DFT results

| crystal | system | theory | remark | result |
|---|---|---|---|---|
| TiN/o-Hf₀.₅Zr₀.₅O₂/TiN stack in short circuit ((001)-oriented Pca2_1 film, Ti-terminated (111) electrodes) | 8 cation planes thick, ordered alloy, rock-salt TiN strained to fit the film, abrupt single-domain model, polarization counted from cubic fluorite, with Ta in place of all the outermost cations and 1/2 O added for each outermost cation at its top interface | TASK on r2SCAN+rVV10 geometries | not checked against measurements; such voltages were far off in lab checks, mostly with the wrong sign | built-in voltage Vbi (top minus bottom electron barrier, D = 0) 0.74 V |
| bare wurtzite ZnO(10-10) | surface O atom (bonded to 2 Zn, and to Si of the adsorbate; 0.1 Å below the adsorbate-free surface's top heavy atom) beside the adsorbed product of the step SiCl3* → SiCl2* + Cl* (earlier: Si2Cl6 dissociates at its bond to SiCl3; SiCl3 = trichlorosilyl), coverage 0.75 per nm² | r2SCAN on r2SCAN+rVV10 geometries | the product may have lower forms | Q_Bader of O (ground state) -1.49 e; Q_Bader of O (final state, incl. core-hole charge) -0.90 e |
| monoclinic (P21/c) HfO₂ with N on 3.12% of the anion sites and F on 3.12% of the anion sites | supercell of Hf₃₂O₆₀N₂F₂, σij = 0 for all components | DFT (LDA) | not checked against measurements | energy relative to the polar orthorhombic Pca2_1 phase -56.8 meV per formula unit |
| cubic In₂O₃ | pair made of Al at the In position and Zn at the In position, charge 0, spin 1/2, on the In site with 6 O at a mean 2.18 Å and the In site with 6 O at a mean 2.19 Å, about C1 symmetry, nucleus: In with 6 O at 2.13 to 2.35 Å, 2.35 Å from the atom with the most spin | hybrid DFT (HSE06) | a lower, rearranged state exists; the isotropic part lacks core polarization | smallest-magnitude principal value of the ¹¹⁵In hyperfine tensor -36.8 MHz; A(¹¹⁵In) principal value (second largest in magnitude) -38.3 MHz; largest-magnitude principal value of the ¹¹⁵In hyperfine tensor -44.0 MHz |